Computed values

compound & case & method & remark & E(TS) − E(adsorbed reactants) [eV] & energy of the transition state with respect to the infinitely separated reactants [eV] \\
\hline
Ge(100)-(2×1), with one H on each dimer atom & etch step (*Ge)GeF3 + HF(g) + H2O(g) → *GeH + GeF4(g) + H2O(g) (HF breaking the last Ge-Ge back bond, with H2O as the proton's relay; once the site has reacted with 2 HF), 1.28 nm² cell & RPBE//r²SCAN+rVV10 & r2SCAN+rVV10 missed its lab check on barriers & 2.56 & 2.16 \\